Simulation summary

zinc-blende GaP (space group F-43m), O on P's site next to a vacancy of Ga, charge -2, C3v symmetry, atom: the defect's O, with 3 Ga as neighbours by r2SCAN (remark: the cell may be too small) => highest local vibrational mode (LVM) frequency with only this atom allowed to move 418 cm⁻¹, Einstein wavenumber along the intermediate principal axis (all other atoms fixed) 418 cm⁻¹, single-atom vibrational frequency in the softest direction with all other atoms frozen 266 cm⁻¹
wurtzite GaN (space group P63mc), F on N's site next to Mn on Ga's site, charge +2, Cs symmetry, atom: the defect's F, with 3 Ga and 1 Mn as neighbours by PBEsol at r2SCAN's lattice => highest local vibrational mode (LVM) frequency with only this atom allowed to move 234 cm⁻¹
4H-silicon carbide, Cl substitutional on C paired with an As substitutional on Si (ClC–AsSi), 4H polytype, charge -1, C1 but nearly Cs symmetry, atom: the defect's Cl, with 3 Si as neighbours by RPBE at r2SCAN's lattice => highest local vibrational mode (LVM) frequency with only this atom allowed to move 310 cm⁻¹
diamond cubic silicon (space group Fd-3m), Fe interstitial defect paired with a substitutional Al dopant (Fe(i)–Al(Si)), charge +1, Cs symmetry, atom: the defect's Al, with 4 Si and 1 Fe as neighbours by RPBE at r2SCAN's lattice => ωE (stiffest axis, all other atoms clamped, 64-site cell, 1 k-point) 407 cm⁻¹
zinc-blende InP (space group F-43m), vacancy of P next to interstitial H, charge 0, C2v symmetry, atom: the defect's H, with 2 In as neighbours by r2SCAN (remark: the cell may be too small; may depend on the cell's size and k-points) => highest local vibrational mode (LVM) frequency with only this atom allowed to move 927 cm⁻¹, Einstein wavenumber along the intermediate principal axis (all other atoms fixed) 665 cm⁻¹, single-atom vibrational frequency in the softest direction with all other atoms frozen 593 cm⁻¹
HfO2 (hafnium oxide) (space group Pca21), H interstitial defect paired with a Ta substitutional on Hf (H(i)–Ta(Hf)), charge 0, C1 symmetry, atom: the defect's H, with 1 Ta, 5 O and 1 Hf as neighbours by r2SCAN => highest local vibrational mode (LVM) frequency with only this atom allowed to move 1829 cm⁻¹, Einstein wavenumber along the intermediate principal axis (all other atoms fixed) 1256 cm⁻¹, single-atom vibrational frequency in the softest direction with all other atoms frozen 1185 cm⁻¹
2H-WS2 (space group P63/mmc), N on S's site next to Ta on W's site, 2H polytype, at the measured lattice, charge -1, Cs symmetry, atom: the defect's N, with 2 W and 1 Ta as neighbours by r2SCAN => highest local vibrational mode (LVM) frequency with only this atom allowed to move 602 cm⁻¹, Einstein wavenumber along the intermediate principal axis (all other atoms fixed) 592 cm⁻¹, single-atom vibrational frequency in the softest direction with all other atoms frozen 563 cm⁻¹
ZnTe (zinc telluride) (space group F-43m), Al substitutional on Zn paired with an Al substitutional on Zn (AlZn–AlZn), charge 0, Cs symmetry, atom: the other of the defect's two Al, with 1 Al and 3 Te as neighbours by r2SCAN => highest local vibrational mode (LVM) frequency with only this atom allowed to move 320 cm⁻¹, Einstein wavenumber along the intermediate principal axis (all other atoms fixed) 281 cm⁻¹, single-atom vibrational frequency in the softest direction with all other atoms frozen 173 cm⁻¹
zinc-blende cadmium telluride, Cl substitutional on Te paired with an Ag substitutional on Cd (ClTe–AgCd), charge 0, C3v symmetry, atom: the defect's Cl, with 3 Cd as neighbours by HSE06 at r2SCAN's lattice => ωE (stiffest axis, all other atoms clamped, 64-site cell, 1 k-point) 128 cm⁻¹
BN (space group F-43m), Be on B's site next to C on N's site, charge -1, C3v symmetry, atom: the defect's C, with 3 B and 1 Be as neighbours by r2SCAN => highest local vibrational mode (LVM) frequency with only this atom allowed to move 992 cm⁻¹, Einstein wavenumber along the intermediate principal axis (all other atoms fixed) 981 cm⁻¹, single-atom vibrational frequency in the softest direction with all other atoms frozen 803 cm⁻¹
ordered Hf0.5Zr0.5O2 (space group Pc), Ta substitutional on Hf paired with a N substitutional on O (TaHf–NO), polar orthorhombic phase, Hf and Zr in alternate (001) planes, charge -2, at a 4-fold site of O, C1 symmetry, atom: the defect's N, with 1 Ta, 2 Zr, 1 Hf and 4 O as neighbours by PBEsol at r2SCAN's lattice => highest local vibrational mode (LVM) frequency with only this atom allowed to move 678 cm⁻¹
beta-Ga2O3 (space group C2/m), Be on Ga's site, charge -1, at a 4-fold site of Ga, Cs symmetry, atom: the defect's Be, with 4 O as neighbours by RPBE at r2SCAN's lattice => highest local vibrational mode (LVM) frequency with only this atom allowed to move 694 cm⁻¹